DFT results

| Crystal | Symmetry | Case | Functional | Remark | Result |
|---|---|---|---|---|---|
| displacement of 2 H2O from [Ba(H2O)9]²⁺(aq) by HPO4²⁻(aq) to form [Ba(HPO4)(H2O)7](aq) | - | ligand, in any protonation state: phosphate | PBE0-D3(BJ)/SMD//B3LYP-D4 with 12 explicit outer waters | the same calculation in ωB97M-V/SMD missed its lab check; the method's mean absolute error on like measurements is 2.2 log units | log₁₀ K_bind (25 °C) 0.6 |
| amorphous InGaZnO4 of low density (5.24 g/cm³) | - | Zn atom (bonded to 4 O; 3.73 Å from the defect) at an O vacancy (charge +2; the missing O was bonded to 1 In, 2 Ga and 1 Zn; nearest metals Ga at 1.9 Å, Ga at 2.0 Å, Zn at 2.1 Å, In at 2.5 Å and Zn at 3.7 Å) | LAK on r2SCAN geometries | such values missed their lab check; a learned potential made the glass; includes a lasting rearrangement of the glass | ⁶⁷Zn C_Q 24.6 MHz |
| amorphous In-Ga-Zn-O (In:Ga:Zn = 1:4:1) | - | O atom (bonded to 3 Ga; 3.97 Å from the defect) at an O vacancy (charge +2; the missing O was bonded to 3 Ga; nearest metals Ga at 1.8 Å, Ga at 2.1 Å, Ga at 2.3 Å, In at 2.8 Å and Ga at 3.3 Å) | HSE06 on r2SCAN geometries | such values missed their lab check; a learned potential made the glass; includes a lasting rearrangement of the glass | ¹⁷O quadrupole coupling constant (C_Q) 5.48 MHz |
| isolated neutral Mn–Cs diatomic system | - | lowest electronic state found, positive if the Cs end is positive | scalar-relativistic r2SCAN | - | dipole moment function μ(R) at R = 2.2 Å 6.07 D; dipole moment function μ(R) at R = 2.4 Å 6.38 D; dipole moment function μ(R) at R = 2.6 Å 6.53 D; dipole moment function μ(R) at R = 2.8 Å 6.72 D; dipole moment function μ(R) at R = 3 Å 7.00 D; dipole moment function μ(R) at R = 3.25 Å 7.44 D |
| bare W(110) slab | - | HfCl4 adsorbed on a full inhibitor layer of (dimethylamino)trimethylsilane (bound by SiMe3(NMe2) → SiC5H14N* + ½ H2; 2.0 per nm²), less one molecule per cell,, 1.48 nm² cell | optB88-vdW//r2SCAN+rVV10 | not checked against measurements | adsorption energy for molecular (undissociated) adsorption, negative if favorable -3.37 eV |
| isolated neutral Si–La diatomic system | - | lowest electronic state found, classical scattering by the repulsive part of the potential, by centre-of-mass energy | scalar-relativistic PBE0 | not checked against measurements | momentum-transport cross section for collisions at 100 eV 4.55 Å²; momentum-transport cross section for collisions at 300 eV 2.61 Å²; momentum-transport cross section for collisions at 1000 eV 1.27 Å²; momentum-transport cross section for collisions at 3000 eV 0.607 Å² |
| polar orthorhombic (Pca21) ZrO2 with Si on 6.25% of the cation sites | - | (111) film at -1% biaxial strain, one quasi-random Zr30Si2O64 cell, uniform polarization reversal with the polar and spacer layers swapping roles | DFT (LDA) | not checked against measurements | activation barrier for ferroelectric switching 9.6 meV per formula unit; energy difference between the reversed and initial states at fixed dopant positions 0.0 meV per formula unit; ferroelectric polarization Ps along c, half of the total reversal 2P_s 44.6 μC/cm2 |
| amorphous SiO_x (x = 1.75) in a supercell of composition Si40O70 | - | one H2O molecule | transition-state theory on rev-vdW-DF2 on r2SCAN+rVV10 geometries | not checked against measurements; the glass is a bond-switching model; uncertain by an order of magnitude or more; a real film may be far more permeable | log₁₀[P/(mol m⁻¹ s⁻¹ Pa⁻¹)] for the dilute gas at 200 °C, 5-cell median -21.0; log₁₀[P/(mol m⁻¹ s⁻¹ Pa⁻¹)] for the dilute gas at 400 °C, 5-cell median -19.3; log₁₀[P/(mol m⁻¹ s⁻¹ Pa⁻¹)] for the dilute gas at 900 °C, 5-cell median -17.4 |
| amorphous In-Ga-Zn-O (In:Ga:Zn = 2:3:1) | - | Ga atom (bonded to 4 O; 2.92 Å from the defect) at an O vacancy (charge 0; the missing O was bonded to 2 In and 1 Ga; nearest metals In at 2.2 Å, In at 2.3 Å, Ga at 2.9 Å, In at 3.0 Å and Zn at 3.4 Å) | DFT (r2SCAN) | not checked against measurements; a learned potential made the glass; it may ionize in a larger cell; with the core hole its sign may differ | Ga 1s binding energy shift in the initial-state approximation, relative to the Ga mean in the pristine film 0.22 eV; defect-induced initial-state shift in the Ga 1s binding energy of the same atom 0.24 eV |
| cubic perovskite SrTiO3 | - | sodium replacing titanium, in the growth that favours it most, with chemical potentials relative to the elements of -1.91 eV for Na and -8.87 eV for Ti | r2SCAN with HSE06 band edges | not checked against measurements | formation energy E_f of the defect with charge -1 for a Fermi level at the top of the valence band 5.41 eV; formation energy E_f of the defect with charge -3 for a Fermi level at the top of the valence band 6.24 eV; defect formation energy at mid-gap 1.25 eV |
| α-cristobalite SiO2(101) with 4.9 single silanols per nm² | - | C atom (bonded to 3 H and Al; C-Al 1.94 Å) of intact adsorbed AlMe2Cl, coverage 0.61 per nm² | r2SCAN ΔSCF on r2SCAN+rVV10 geometries | its lab check passed, but had no case like this | C 1s binding energy (referenced to the vacuum level of the adsorbate-free surface, calibrated to one measured line) 288.76 eV |
| fluorine-terminated bixbyite-type Y2O3(111) with a F surface density of 3.1 nm⁻² | - | ligand transfer F* + SiCl2(CH3)2 → Cl* + SiFCl(CH3)2, which hands Cl to a top Y atom (originally bonded to 3 O and 3 F), 1.94 nm² cell | r2SCAN+rVV10 | - | ΔZPE of activation from the adsorbed state -0.01 eV; zero-point energy correction to the transition-state energy, relative to the separated reactants -0.01 eV; ZPVE correction to the adsorption energy before reaction 0 eV; zero-point vibrational energy correction to the overall reaction energy, separated reactants to separated products 0.02 eV |
| Cl atom loss from gaseous WOCl to form WO | - | - | r2SCAN-D4//ωB97X-D3(BJ) | not checked against measurements; a ground state's spin is unsure | BDE(0 K) 4.97 eV |
| bare Ru(0001) slab | - | reaction [C2H5O]* + Ru(EtCp)2 → EtCp* + [C2H5O]Ru(EtCp) (Ru(EtCp)2 = bis(ethylcyclopentadienyl)ruthenium) at a full inhibitor layer of ethanol (bound by EtOH → C2H5O* + ½ H2; 5.7 per nm²), less one molecule per cell,, 1.57 nm² cell | r2SCAN+rVV10 | not checked against measurements; from a constrained structure, not a true saddle | transition-state energy referenced to the reactants at infinite separation 2.31 eV; activation energy from the adsorbed state 3.02 eV |
| isolated neutral Ta–Tl diatomic system | - | lowest electronic state found, relative to the separate atoms | scalar-relativistic r2SCAN | not checked against measurements; lacks spin-orbit coupling, which matters here | pair potential V(r) at r = 1.2 Å 137.3 eV; pair potential V(r) at r = 1.3 Å 90.44 eV; pair potential V(r) at r = 1.4 Å 60.05 eV; pair potential V(r) at r = 1.5 Å 39.99 eV; pair potential V(r) at r = 1.6 Å 26.59 eV; pair potential V(r) at r = 1.8 Å 11.47 eV |
| otherwise H-covered Ge(110) | - | reaction CH3* + H* → CH4(g) (recombinative desorption) at two bonded surface atoms (Ge-CH3 and Sn-H), 1.36 nm² cell | r2SCAN+rVV10 | the surface rearranged as it relaxed | TS distance between the C and H atoms that become bonded 1.58 Å; d(Ge–C) at the TS (bond cleaved) 2.21 Å; d(Sn–H) at the TS (bond cleaved) 2.26 Å; lower limit of the transition-state imaginary frequency 1180 cm^-1 |
| AlN | P6_3mc, hexagonal | recoiling N atom, wurtzite structure, bonded to 4 Al, 192-atom cell at 0 K, kicked along [0.19 0.81 -1 0.17], 14° from pointing at a bonded neighbour, on a line that passes 0.4 Å from the Al atom 1.8 Å ahead, one trajectory after a recoil of 61.6 eV | r2SCAN molecular dynamics | - | potential energy relative to the perfect crystal at 292.14 fs 23.46 eV |
| isolated neutral Li–Fe diatomic system | - | lowest electronic state found, relative to the separate atoms | scalar-relativistic MP2 | not checked against measurements | pair potential V(r) at r = 1.3 Å 3.743 eV; pair potential V(r) at r = 1.4 Å 2.424 eV; pair potential V(r) at r = 1.5 Å 1.497 eV; pair potential V(r) at r = 1.6 Å 0.844 eV; pair potential V(r) at r = 1.8 Å 0.107 eV; pair potential V(r) at r = 2 Å -0.248 eV |
| In in place of one Co atom 2.1 Å below the Al/Co-terminated CoAl(110) surface | - | - | RPBE on rescaled rev-vdW-DF2 geometries | the same calculation in rev-vdW-DF2 missed its lab check on pure metals; metastable, as a structure with a displaced host atom lies over 1 eV lower | E_f(In_Co) vs. InH3(g) − 3/2 H2(g) and FM solid Co 0.85 eV; segregation energy relative to the equivalent site 4.1 Å below the surface (negative if this site is favored) -0.98 eV |
| fluorinated β-Ga2O3(010), with 11.6 F per nm² | - | ligand transfer F* + HI → I* + HF, which hands I to a top Ga atom (originally bonded to 3 F and 2 O), 1.37 nm² cell | r2SCAN+rVV10 | the saddle covers only a later part of the step; the saddle may be that of another motion; the surface is metastable, as it has a lower form | ZPE(TS) − ZPE(IS), with IS the start of the reaction path 0.04 eV; zero-point energy correction to the transition-state energy, relative to the separated reactants 0.11 eV |
| GaP | - | hydrogen replacing phosphorus, neutral, H relaxed off the site, like an interstitial beside a vacancy, 1e20 defects/cm³ | r2SCAN + T-matrix and Boltzmann transport | this method missed its lab check | κL reduction at 300 K 69 %; Δ(1/κ) at 300 K 21 m K/kW |
| gas-phase reaction SiCl(CH3)3 + Si(OH)(OSiH3)3 → Si(OH)(CH3)3 + SiCl(OSiH3)3 | - | second reactant: a molecular model of a lone silanol; surface modeled: silica | ωB97X-D3(BJ) | - | new Si–O bond length in the first product 1.66 Å; Mayer's bond order for the new silicon-oxygen bond in the first-listed product 1.19; Hirshfeld charge of Si in the first product 0.44 e; Si-Cl bond length in the second product (bond formed by the reaction) 2.06 Å; Mayer bond order of the new Si-Cl bond in the second product 1.12; Si Hirshfeld charge (reaction site, product 2) 0.57 e |
| Be/O co-substituted wurtzite AlN (2.08% of cation sites Be, 2.08% of anion sites O) | - | stress-free, one quasi-random Al47BeN47O cell | r2SCAN+rVV10 | - | ε11^S (static, ⊥ c) 7.77; static k value along c at fixed strain 9.12 |
| InAs (F-43m) with Si on 6.25% of the As sites (1.1×10²¹ cm⁻³) | - | periodic array of neutral dopants, at the undoped r2SCAN+rVV10 lattice, no spin-orbit coupling | LAK on r2SCAN geometries | the same calculation in HSE06 missed its lab check | energy upshift ΔE of the fundamental absorption edge 0.527 eV; free-hole optical mass m_opt 0.502 m₀; bare free-carrier plasmon energy 1.75 eV |